crystal  space group  method  result
Ca3Ge2Si2  Immm  DFT (r2SCAN)  Fermi-level density of states 0.47 per eV per atom
Ta6Mo  C2/m  DFT (r2SCAN)  V_zz at the Mo nucleus 1.55 ×10²¹ V/m²; asymmetry parameter of the electric field gradient at Mo 0.46; magnitude of C_Q(Mo) 0.827 MHz; highest nuclear quadrupole resonance frequency of molybdenum 0.239 MHz
C10H6Cl2N2S2  P-1, #2  r2SCAN+rVV10  bulk modulus K 14 GPa
K2MnSnTe4  I-42m, #121  r2SCAN+rVV10  formation energy from the elements -0.79 eV per atom